Computed values

When a one-layer GaInS2Se sheet isostructural with α-In2Se3, atomic layers S-Ga-Se-In-S counted from the bottom (relaxed from a polar start, fourfold metal below and sixfold above) is calculated with r2SCAN (remark: not checked against measurements; another form is lower than the polar one), the in-plane lattice constant is 3.810 angstrom, the geometric thickness (between the outermost planes of atomic centers) is 6.27 angstrom, the z of the middle anion minus the mean metal z is 0.275 angstrom, the out-of-plane dipole moment per unit area P_2D (positive upward) is -13.54 pC/m and the electrostatic potential step ΔV (upper minus lower vacuum) is -1.529 V.

We ran rev-vdW-DF2 on a ZrS2-supported HfSSe layer (Se-Hf-S bottom to top) under the AbC AbC → AbC BcA sliding transition (sites lettered from the bottom, anions in capitals, strained to a common lattice) (remark: not checked against measurements) and found that its in-plane lattice constant is 3.667 angstrom, its change in the electrostatic potential jump, upper minus lower vacuum is 14.9 mV and its switchable P_2D (half the absolute change in vertical dipole per area) is 0.066 pC/m.

When a 6-layer stack of WSe2 in AbA CaC AbA CaC AbA BcB stacking (sites lettered from the bottom, anions in capitals) is calculated with rev-vdW-DF2 (remark: not checked against measurements), the fixed lattice constant (a = a_monolayer) is 3.299 angstrom, the ΔV (top vacuum − bottom vacuum) is -53.7 mV and the out-of-plane dipole moment per unit area P_2D (positive upward) is -0.475 pC/m.

When SnSSe over ZrS2 (S, Sn and Se planes from the bottom up) under AbC AcB-to-AbC BaC sliding (sites lettered from the bottom, anions in capitals, strained to a common lattice) is calculated with r2SCAN+rVV10 (remark: not checked against measurements), the in-plane lattice constant is 3.706 angstrom, the biaxial strain in the ZrS2 layer is 0.79 %, the (a − a0)/a0 of the SnSSe (S-Sn-Se from the bottom) layer under biaxial strain is -0.81 %, the magnitude of the electrostatic potential step across a lone SnSSe layer on this lattice is 0.303 V, the change in the electrostatic potential jump, upper minus lower vacuum is -49.1 mV and the switchable P_2D (half the absolute change in vertical dipole per area) is 0.217 pC/m.

We ran rev-vdW-DF2 on a 3-layer stack of α-In2Se3-type In2S3 (fourfold side up) in AcBbA BaCcB CbAaC stacking (sites lettered from the bottom, anions in capitals) (remark: not checked against measurements) and found that its fixed lattice constant (a = a_monolayer) is 3.891 angstrom.

When an antiparallel bilayer of CdI2 sliding from AbC AcB to AbC BaC stacking (sites lettered from the bottom, anions in capitals) is calculated with LDA (remark: not checked against measurements), the fixed lattice constant (a = a_monolayer) is 4.147 angstrom, the change in the electrostatic potential jump, upper minus lower vacuum is -18.7 mV, the switchable P_2D (half the absolute change in vertical dipole per area) is 0.083 pC/m, the E_barrier for interlayer sliding is 17.76 meV per unit cell, the sliding barrier per area ΔE/A is 1.193 meV/Å² and the τ_max for interlayer sliding is 256 MPa.

We ran optB86b-vdW on PtSSe over HfS2 (Se, Pt and S planes from the bottom up) under AbC AcB-to-AbC BaC sliding (sites lettered from the bottom, anions in capitals, strained to a common lattice) (remark: not checked against measurements) and found that its in-plane lattice constant is 3.619 angstrom, its change in the electrostatic potential jump, upper minus lower vacuum is -105.6 mV and its switchable P_2D (half the absolute change in vertical dipole per area) is 0.468 pC/m.

We ran LDA on a bilayer of H-MoSeTe (Te-Mo-Se from the bottom) on H-MoSeTe (Se-Mo-Te from the bottom) sliding from AbA BaB to AbA CbC stacking (sites lettered from the bottom, anions in capitals) (remark: not checked against measurements) and found that its fixed lattice constant (a = a_monolayer) is 3.355 angstrom, its sliding barrier Eb from the AbA BaB state is 65.50 meV per unit cell, its sliding energy barrier per unit area from AbA BaB stacking is 6.719 meV/Å², its sliding barrier ΔE from the AbA CbC state is 0.27 meV per unit cell and its peak interlayer shear stress on sliding from AbA BaB stacking is 1203 MPa.